Compound	Symmetry	System	Theory	Remark	Result
V2MoReS8	-	freestanding sheet, uniaxial strain of +4.5% in the sheet plane, transverse to the shortest primitive vector	PBE	-	lattice constant a 6.266 Å; b-axis length 11.49 Å; average distance from each atom to its closest neighbor 2.370 Å; thickness excluding van der Waals radii 3.011 Å; shortest S–X distance (X in the first shell) 2.347 Å; d_max from S to its first coordination shell 2.434 Å
Lu2ScAlO6	I4/m, #87	P = 6 GPa	r2SCAN	-	lattice constant a 5.304 Å; unit cell dimension c 7.566 Å; ρ 8.081 g cm⁻³; average distance from each atom to its closest neighbor 1.950 Å; shortest O–X distance (X in the first shell) 1.805 Å; d_max from O to its first coordination shell 2.295 Å
PdAu4Cu3Sn4	C2/m, #12	-0.8% axial strain in the [010] direction	PBE	-	lattice constant a 5.891 Å; b-axis length 13.08 Å; unit cell dimension c 5.903 Å; ρ 11.40 g cm⁻³; average distance from each atom to its closest neighbor 2.722 Å; shortest Cu–X distance (X in the first shell) 2.675 Å
TaZrSi2	R-3m, #166	(0001) in-plane biaxial strain of -1%	MACE-MPA-0 (machine-learned potential)	-	volume 17.8 A^3/atom
Ge3Si7	Cm, #8	-1.6% axial strain in the [010] direction	PBE	-	lattice constant a 20.44 Å; b-axis length 3.869 Å; unit cell dimension c 5.581 Å; ρ 3.243 g cm⁻³; average distance from each atom to its closest neighbor 2.383 Å; shortest Ge–X distance (X in the first shell) 2.410 Å
HfTiNb2N4	P2/m, #10	(001) in-plane biaxial strain of +1.5%	PBEsol	-	electronic density of states near the Fermi level (within about 0.2 eV) 0.411 states/eV per atom; strain energy 7.130 meV per atom; mean in-plane stress (negative in compression) 7.082 GPa
Nb3CN2	P-3m1	-	PET-MAD-S 1.6 (machine-learned potential)	-	lowest zone-center optical phonon frequency (negative if imaginary) 98.25 1/cm
spinel ZnSc2O4	-	-	revPBE	-	calculated band gap 3.17 eV
AlMoN2	P-3m1, #164	-	revPBE	-	lowest zone-center optical phonon frequency (negative if imaginary) 217.2 1/cm
VPtSSe3	P3m1, #156	-	PBE+D3(BJ)	-	volume 19.4 A^3/atom
ScGaBN3	P-3m1, #164	-	PBE	-	directionally averaged hole effective mass (harmonic mean) 1.073 m_e
CoAgGaSb	Pmn21, #31	-	PBE	-	volume 17.6 A^3/atom
ZrS2	-	freestanding sheet	PBE	-	EA 5.38 eV
In2AlSb3	P3m1, #156	-	PBE	-	volume 34.6 A^3/atom
ZrVCN	P4/mmm, #123	-	PBEsol	doubtful	ρ 6.530 g cm⁻³; average distance from each atom to its closest neighbor 2.157 Å; lattice constant a 3.149 Å; unit cell dimension c 4.313 Å; mean bond length between the V site and its 6 nearest neighbours 2.203 Å
edgarbaileyite (Hg6Si2O7)	-	+1% axial strain in the [010] direction	PBEsol	doubtful: the k-points may have missed a band edge, or a crossing of bands	effective mass of electrons 0.47 m_e